Simulation summary

G₀W₀@r2SCAN predicts that CsO2Rb (Pmmn) has a min. E_g^dir (G0W0, r2SCAN start) of 4.09 eV and an E_g,dir − E_g (G0W0 on r2SCAN) of 0.06 eV.